{"formula": "Ir(CO)(acac) adsorbed on the (211) facet of Ir", "case": "acac: acetylacetonate", "xc": "rev-vdW-DF2", "sum of net atomic Bader charges over the adsorbate [e]": -0.33, "ΔΦ (after minus before adsorption) at one adsorbate per 1.82 nm² [eV]": -0.37, "harmonic ν_max of the adsorbate [1/cm]": 3071}
{"formula": "BBB on the (0001) surface of ruthenium", "xc": "rev-vdW-DF2", "sum of net atomic Bader charges over the adsorbate [e]": -0.21, "ΔΦ (after minus before adsorption) at one adsorbate per 1.02 nm² [eV]": 0.09, "harmonic ν_max of the adsorbate [1/cm]": 926}
{"formula": "CF on the (111) surface of rhodium", "xc": "rev-vdW-DF2", "sum of net atomic Bader charges over the adsorbate [e]": -0.30, "ΔΦ (after minus before adsorption) at one adsorbate per 1.01 nm² [eV]": 0.10, "harmonic ν_max of the adsorbate [1/cm]": 1116}
{"formula": "B2H6 adsorbed on Mo(110), with half a layer of O in threefold hollows (2×1)", "case": "coverage 0.89 per nm², intact", "xc": "r2SCAN+rVV10", "remark": "at best metastable, as a reacted form is lower in r2SCAN+rVV10", "adsorbate charge state from Bader charge analysis (net charge, electron gain negative) [e]": 0.03, "adsorption-induced work function change [eV]": -0.44}
{"formula": "SOCl2 adsorbed on the α-quartz SiO2 (0001) surface (9.7 geminal silanols nm⁻²)", "case": "coverage 0.70 per nm², intact", "xc": "r2SCAN+rVV10", "adsorbate charge state from Bader charge analysis (net charge, electron gain negative) [e]": -0.01, "adsorption-induced change in vacuum level, ΔE_vac [eV]": -0.11}